Simulation summary

| Formula | Symmetry | System | Method | Vibrational energy ħω of C in the fixed host (lower of two modes across the path) [meV] | Vibrational energy ħω of C in the fixed host (higher of two modes across the path) [meV] |
|---|---|---|---|---|---|
| N3Ta4 | I4/mmm, tetragonal | migration of the C interstitial, on the way C takes a site of N and pushes that atom out, at the highest saddle for diffusion in three dimensions, C next to 4 Ta, host N displaced off the lattice sites | r²SCAN | 47 | 137 |